Calculated properties

r²SCAN predicts that C5 Ta4 W1 (R-3m) has a DOS at the Fermi level (SOC included) of 0.36 per eV per atom and an E_coh (SOC) of 8.05 eV per atom.
r²SCAN predicts that PtAg5 (Cmmm) has a DOS at the Fermi level (SOC included) of 0.25 per eV per atom.
r²SCAN gives Ca1 Mg1 Pt2 Si2 (P-3m1) a DOS at the Fermi level (SOC included) of 0.37 per eV per atom and an E_coh (SOC) of 4.79 eV per atom.
r²SCAN gives Nd1 Re4 Si2 (Pnnm) a DOS at the Fermi level (SOC included) of 0.43 per eV per atom.